Q: What does r2SCAN+rVV10 give for an isolated GeO$_{2}$(001) slab of 6 cation planes built from the α-PbO$_{2}$-like Pbcn phase (hkl for a 4.3 × 5.3 × 4.8 Å cell, 2×1 in-plane cell, +2 HF per face per 46 Å²) (remark: not checked against measurements)?
A: The mean Bader charge of the cations in cation layer 1, counted inward from the surface and averaged over the two faces is 2.54 e, the mean Bader charge of the cations in cation layer 2, counted inward from the surface and averaged over the two faces is 2.58 e and the mean Bader charge of the cations in cation layer 3, counted inward from the surface and averaged over the two faces is 2.58 e.

Task: estimate the r2SCAN+rVV10 result for a self-standing CeO$_{2}$(100) film of 6 cationic layers derived from the bulk Fm-3m fluorite structure (HF adsorbed on both faces, 3 per 29 Å² on each) (remark: not checked against measurements).
Answer: mean Bader charge of the cations in cation layer 1, counted inward from the surface and averaged over the two faces 2.49 e, mean Bader charge of the cations in cation layer 2, counted inward from the surface and averaged over the two faces 2.38 e and mean Bader charge of the cations in cation layer 3, counted inward from the surface and averaged over the two faces 2.38 e